Calculated properties

compound, symmetry, case, method, remark, result
"solid Hf(C17H29)(C7H7) (C17H29 has SMILES CC(C)c1c[c-](C(C)C)c(C(C)C)c1C(C)C, C7H7 has SMILES C1=CC=C[CH-]C=C1)", -, "molecular crystal, P21/c symmetry, primitive-cell Z = 4, hypothetical structure with the Zr analogue as template", rev-vdW-DF2, this method missed its lab check on differences between like compounds; this functional's sublimation energies depend on the pseudopotentials, "magnitude of the static lattice energy (vibrations neglected) 138.6 kJ mol⁻¹; molar enthalpy of sublimation at T = 298 K, taken as the electronic sublimation energy minus 2RT 133.6 kJ mol⁻¹; crystal dissociation energy into unrelaxed monomers 143.7 kJ mol⁻¹; energy change on relaxing an isolated molecule from its crystal geometry -5.1 kJ mol⁻¹"
oxygen vacancy with incorporated sulfur near the interface between amorphous HfO2 and the amorphous InGa3Zn2O8 beneath it, -, "0.7 Å deep in a-InGa3Zn2O8, measured from interface 1", DFT-HSE06, one site in one model; a metastable level; the glass itself may hold the carrier; includes a wider rearrangement of the stack; its depth differs with its charge; this method missed its lab check, +4/+3 CTL referenced to the VBM of amorphous InGa3Zn2O8 2.65 eV; +3/+2 CTL referenced to the VBM of amorphous InGa3Zn2O8 2.19 eV
"hydroxylated monoclinic HfO2(-111), with 2.3 terminal OH and 2.3 bridging OH per nm²", -, "C atom (in C7H9Ru; bonded to 3 H and C) of the adsorbed product of the step O-H* + Ru(EtCp)2 → O-Ru(EtCp)* + EtCpH, coverage 0.76 per nm²", PBEsol ΔSCF on r²SCAN+rVV10 geometries, "its lab check passed, but had no case like this; the product may have lower forms", "C 1s binding energy (referenced to the vacuum level of the adsorbate-free surface, calibrated to one measured line) 289.80 eV"
aqueous-phase scission of the silicon–oxygen bond in Si(OSiH3)(OH)2-OSiH3 (a molecular model for SiO2) by HF, -, "with 2 extra explicit water molecules and 1 M etchant, via an associative route", DLPNO-CCSD(T)/CBS//B3LYP-D4 plus ωB97M-V/SMD solvation, this method missed its lab check; the change with temperature is unreliable, common logarithm of the transition-state theory (TST) rate per bond per second in 1 molar etchant at 80 °C -0.4
cluster of 6 Ru atoms on Mo(110), -, adsorbed without reacting with the surface, r²SCAN+rVV10, this method missed its lab check, energy of the heaped or upright form less the flat-lying form 1.74 eV
Cu, Fm-3m, "foreign W atom on the (100) crystal face, W atom adsorbed at the step, W–W spacing 7.6 Å along it, steps running along [011] between 11.4 Å terraces on non-reconstructed vicinal (9 -1 1)", r²SCAN+rVV10 on rescaled PBEsol geometries, relaxed with another moment than this method's, μ(W) 2.2 μB
Mo2N, I41/amd, "Co migration by the vacancy mechanism, on Mo's site, paired with a vacancy of Mo", PBEsol on r²SCAN geometries, "the same calculation in r2SCAN missed its lab check; the host's order may not be its lowest; the perfect host can distort, which makes this less sure; may not be converged with the cell's size; a lower path may be missing", extrinsic diffusion activation energy (fixed vacancy concentration) 2.44 eV
formation of HN(CH3)2* and Al* from Al(N(CH3)2)* and H* on the Al/Ir-terminated (110) surface of IrAl, -, -, optB88-vdW//rev-vdW-DF2, "the same calculation in rev-vdW-DF2 missed its lab check; the saddle has no imaginary mode on a rigid slab; the saddle is only one stage's, and another may be higher; DFT didn't follow the whole path", activation energy relative to the separately adsorbed reactants 1.25 eV
the reaction Rh(CH3C(O)CHC(CH2)O)(cod)* → Rh(cod)* + CH3C(O)CHC(CH2)O* on Rh(211), -, "cod: 1,5-cyclooctadiene", rev-vdW-DF2, this method puts whole depositions too far uphill, reaction energy with each species adsorbed separately -0.46 eV
"TiN (100), bare", -, "reaction Ru(EtCp)2 → C14H17Ru* + H* (by C-H scission, on the surface's metal atoms; Ru(EtCp)2 = bis(ethylcyclopentadienyl)ruthenium) at a full inhibitor layer of dichlorodimethylsilane (bound by SiMe2Cl2 → SiC2H6Cl* + Cl*; 1.7 per nm²), less one molecule per cell,, supercell area 1.78 nm², p_gas = 10 Pa", transition-state theory on rev-vdW-DF2//r²SCAN+rVV10, "not checked against measurements; assumes that the H is carried off; from a constrained structure, not a true saddle; its electronic state is in doubt; other bonds change too; with estimated vibrations", "log10 of net reaction events per site per second at 150 °C, disregarding competing reactions 0.3; log10 of net reaction events per site per second at 250 °C, disregarding competing reactions 0.1; log10 of net reaction events per site per second at 350 °C, disregarding competing reactions -0.1"
cyclo-SiSiSi adsorption structure on Ru(10-15), -, -, rev-vdW-DF2, an adsorbate's atoms are at most weakly bonded to each other, minimum bond length from adsorbed-species silicon to surface ruthenium 2.43 Å; maximum Si–Si bond distance in the adsorbate 2.83 Å
low-density a-InGaZnO4 (ρ = 5.24 g/cm³), -, "In atom (bonded to 6 O at 2.14 to 2.30 Å), melt-quench model no. 2, without defects", DFT-r2SCAN, "such values missed their lab check, which had only other elements; a learned potential made the glass", quadrupole coupling constant C_Q of ¹¹⁵In 57 MHz; η (EFG) 0.75
GaAs, F-43m, "Li in an interstitial site at the intrinsic (111) stacking fault, +1 charge state, referenced to its preferred bulk site on the energetically favored side of the polar fault", PBEsol on rescaled r²SCAN geometries (VASP), not checked against measurements; a relaxation didn't converge; uncertain by about 0.005 eV from the potential step across the fault, "E_site (1.6 Å from the fault midplane toward the cation face, neighbors: 3 As + 3 Ga) -0.056 eV"
"w-GaN:(Zn,O) with Zn substituting 4.17% of cations and O substituting 4.17% of anions", -, "zero pressure, one Ga46Zn2N46O2 SQS", DFT (LDA), not checked against measurements, kt^2 1.8 %
aqueous cleavage of the Si-As bond of Si(OH)3-AsH2 (a cluster model of arsenic-doped silicon) by HF2⁻, -, "with 3 extra explicit water molecules and 1 M etchant, via an associative route", r²SCAN-D4/SMD//B3LYP-D4, "this method missed its lab check; in ωB97M-V/SMD it lies below a neighboring minimum, so is no barrier from that side", "ΔG of TS2 vs. separated reactants (Si–As cleavage, 25 °C) 27.9 kJ mol⁻¹; Gibbs free energy of TS3 (H transfer) relative to the separated reactants at 25 °C -7.4 kJ mol⁻¹"
adsorbed PH3 on Si(111):H with every surface Si site bearing one H, -, molecularly adsorbed at 0.87 per nm², r²SCAN+rVV10, not checked against measurements, "adsorption energy, defined as E(adsorbate/surface) − E(surface) − E(free adsorbate) -0.12 eV"
N2_i molecule in a-In-Ga-Zn-O at an In:Ga:Zn atomic ratio of 5:1:6, -, "charge 0, as an N2 molecule, with N bonded to Zn at 2.42 Å, and N bonded to Zn at 2.36 Å", DFT-r2SCAN, a learned potential made the glass, "length of the N-N bond 1.098 Å; maximum harmonic wavenumber ν̃_max of the defect atoms, host held fixed 2328 cm⁻¹; mean q_Bader of that N -0.08 e"
"(OH + H)/Si0.5Ge0.5(100) (Si–OH and Ge–H on each dimer, alternate sides of the row)", -, "surface O atom (bonded to H and Si, and to In of the adsorbate; level with the adsorbate-free surface's top heavy atom) beside reacted InMe3 (split into C2H6In (on Ge and O) and CH3 (on Si)), 0.82 nm⁻² coverage", r²SCAN+rVV10, one random arrangement of the alloy; other products may be lower, length of the O–H bond 0.96 Å; length of the O–Si bond 1.71 Å; O–In(ads) bond length 2.43 Å
"perovskite SrTiO3:La,Sc (2 La_Sr + 2 Sc_Ti per 8 f.u.)", -, "stress-free SQS, single configuration, sp. gr. Cc, pseudocubic c ≥ b ≥ a", r²SCAN+rVV10, "not checked against measurements; the cell is polar, so this may be a frozen ferroelectric's response; omits the quantum motion that keeps real SrTiO3 non-polar; includes local shifts around the defects", ionic contribution to the polarization based on formal charges 16.3 μC/cm2
one Cs atom on free-standing monolayer 1H-WS2 with two neighbouring empty S columns, -, -, rev-vdW-DF2 on r²SCAN+rVV10 geometries, the same calculation in r2SCAN+rVV10 missed its lab check, "binding energy at the most stable site, relative to the free atom (positive = bound) 2.96 eV; penetration transition-state energy vs. free atom 4.18 eV; energy at the most stable site relative to an adatom on the pristine sheet -1.57 eV; transition-state energy for passing through the sheet, relative to an adatom on the pristine sheet 5.56 eV"
gaseous SnMe3Cl, -, name: chlorotrimethyltin, ωB97M-V without VV10//ωB97X-D3(BJ), not checked against measurements, mean electronic polarisability at zero frequency 13.8 Å^3
hydroxylated m-ZrO2(-111) with 4.5 bridging OH/nm², -, "MoCl5 adsorbed on a full inhibitor layer of (dimethylamino)trimethylsilane (bound by SiMe3(NMe2) + H* → SiC3H9* + C2H7N; 3.0 per nm²), supercell area 1.33 nm², p_gas = 10 Pa", transition-state theory on rev-vdW-DF2//r²SCAN+rVV10, not checked against measurements; with estimated vibrations, "log10 of the equilibrium site occupancy (fraction of sites) by the intact molecule at 400 °C, neglecting reactions -10.7"
sinoite (Si2N2O), -, "(F_O + P_Si) complex, charge -2, atom: P with 2 N at 1.78 to 1.81 Å and 1 Si at 2.25 Å, part of the defect", HSE06 ΔSCF on r²SCAN geometries, "such values missed their lab check, which had only other elements", P 2p binding energy minus that of phosphorus substituting for silicon in charge state +1 -7.42 eV
"C2H4* → CH2CH* + H* step on the Si-terminated RhSi(011) slab (MnP prototype, axes b < a < c)", -, -, optB88-vdW//rev-vdW-DF2, the same calculation in rev-vdW-DF2 missed its lab check, "ETS − EIS, with the adsorbed reactant as initial state 1.02 eV; apparent activation barrier, referenced to the gas-phase reactant -0.06 eV"
SiC, F-43m, "full 60° dislocation, Burgers vector 1/2⟨110⟩, line along ⟨110⟩, glide plane (111), core structure: Si core: glide set, with a 5/7 ring and its core atoms paired along the line; C core: glide set, with a 5/7 ring and a single period, dipole array with cores 15 Å apart", DFT-r2SCAN, not checked against measurements, d_min(Si-C) at the Si core 1.81 Å; length of the most extended silicon–carbon bond at the silicon core 2.15 Å; shortest Si-Si bond length at the Si core 2.22 Å; d_max(Si–Si) at the Si core 2.42 Å
SiO2/strained-Si0.75Ge0.25(001) (in-plane lattice constant of Si), -, Si atom (bonded to 1 O at 1.68 Å and 3 Si at 2.38 to 2.59 Å; 1.4 Å from the defect's centre; 0.4 Å into the Si0.75Ge0.25 from the interface) at an O vacancy (charge 0; 0.7 Å into the amorphous SiO2 from the interface) in a stack, r²SCAN ΔSCF on HSE06 geometries, atoms' shifts narrowly missed their lab check; one small model of the interface; the alloy is an ordered stand-in; the frozen core made Si's shifts 12% too large in test molecules, change in the same atom's Si 2p binding energy on introducing the defect -0.49 eV
S_Al substitution at the Σ3 (111)[1-10] STGB in CsCl-type NiAl, -, solute concentration per unit boundary area: 3.52 nm⁻², LAK + Landauer transport, the same calculation in r2SCAN missed its lab check on pure metals' clean boundaries; may not be converged, change in specific resistance relative to the clean grain boundary 0.464 fΩ m²; RA 1.18 fΩ m²; average electron reflection coefficient 56.0 %; Landauer conductance per unit area 0.4741 ×10¹⁵ S/m²
methylated amorphous SiO2 with 2.8 Si-CH3/nm² and 1.4 OH/nm² (model of SiOCH), -, "isopropoxodimethylaluminium adsorbed, surface cell area 1.45 nm²", transition-state theory on optB88-vdW//r²SCAN+rVV10, not checked against measurements; one patch of a glass that a learned potential made; the slab may have a lower form, kB T² d ln k_des/dT for molecular desorption at 250 °C 1.24 eV; log10 of the molecular desorption rate constant in s⁻¹ at 150 °C 7.3; log10 of the molecular desorption rate constant in s⁻¹ at 250 °C 10.1; log10 of the molecular desorption rate constant in s⁻¹ at 350 °C 12.0
a free-standing (11-20) film of 10 cation layers cut from wurtzite (P63mc) ZnO, -, with 1 × (O added as a peroxide) on each face per 29 Å² cell, r²SCAN on r²SCAN+rVV10 geometries, not checked against measurements, "surface energy per unit area (mean of both faces, relative to the crystal and free O2 at 0 K) 1.7 J/m2; energy with respect to bulk wurtzite (P63mc) and gas-phase O2 at 0 K 306.9 meV per cation; energy change on O2 uptake by the bare film to form peroxide, per oxygen atom added (negative if favored) 0.953 eV; absolute vacuum-level difference between the two surfaces 0.00 eV"
gaseous Ge(OMe)3, -, name: trimethoxogermanium, ωB97X-D3(BJ), -, zero-point energy 3.432 eV
the gas-phase ion-pair formation e⁻ + Mo(EtCp)2H2 → Mo(EtCp)H2⁺ (rearranged) + EtCp⁻ + e⁻, -, -, B2GP-PLYP-D3(BJ)//ωB97X-D3(BJ), not checked against measurements, thermodynamic threshold energy at 0 K 10.11 eV
an As vacancy near the interface of Al2O3 on cation-terminated In0.5Ga0.5As(001), -, "4.8 Å into the In0.5Ga0.5As from interface 2, the lower cation-terminated (001) face of In0.5Ga0.5As against Al2O3, at a site bonded to 2 Ga + 2 In", TASK, one site in one model; one charge is only metastable; the defect moves or rebonds away from this site; not converged with the cell's size; the same calculation in HSE06 missed its lab check, -1/-3 trap level above the In0.5Ga0.5As valence band edge 1.14 eV